DFT results

According to PBEsol, ordered Zr0.5Ti1.5C [Pm, No. 6] has a resistivity at 300 K of 29.9 μΩ cm.